Simulation summary

We ran r2SCAN on r2SCAN+rVV10 geometries on a freestanding (-111)-oriented monoclinic HfO2 (P21/c) thin film with a thickness of 6 cation layers (clean film with 2 La on the Hf sublattice and 1 O vacancy per cell (A = 44 Å²), La in the second-outermost cation layer) (remark: not checked against measurements; includes a move of the O vacancy to the surface) and found that its change in the vacuum level difference across the slab relative to the undoped slab (surface closer to the dopants minus surface farther away) is 0.01 eV. When a free-standing (101) film of 6 cation layers cut from tetragonal (P42/nmc) HfO2 (indexed on a 3.6 × 3.6 × 5.2 Å cell, with 2 H2O taken up on each face, doped with 2 N for O and 1 O vacancy per 45 Å² cell, dopants in the outermost cation layer at the face with the lower vacuum level before doping) is calculated with LDA on r2SCAN+rVV10 geometries (remark: not checked against measurements; the doped film is only metastable; sensitive to the arrangement of H), the doping-induced shift in the vacuum-level offset (high-E_vac side minus low-E_vac side, as assigned before doping) is 0.33 eV. We ran LDA on r2SCAN+rVV10 geometries on a Pca2_1 Hf0.5Zr0.5O2 (001) slab in vacuum (6 cation layers) (polar axis c, Hf and Zr in alternate planes, 1×2 cell, with 2 × (OH⁻ added on the positive face and H⁺ added on the negative face), doped with 1 Ta for Hf and 1 N for O per 53 Å² cell, dopants in the outermost cation layer at the polarization's positive face) (remark: not checked against measurements; includes a lasting rearrangement of the host; sensitive to the arrangement of H) and found that its change in E_vac(positive polar face) − E_vac(negative polar face) due to doping is -0.45 eV. When a free-standing (0001) film of 7 cation layers cut from wurtzite (P63mc) ZnO (2×2 cell, with 2 × (OH⁻ added on the positive face and H⁺ added on the negative face), doped with 1 Mg for Zn per 36 Å² cell, dopants in the middle layers) is calculated with r2SCAN on r2SCAN+rVV10 geometries (remark: not checked against measurements; sensitive to the arrangement of H; its sign can depend on which middle layer the dopants took), the change in E_vac(positive polar face) − E_vac(negative polar face) due to doping is 0.02 eV.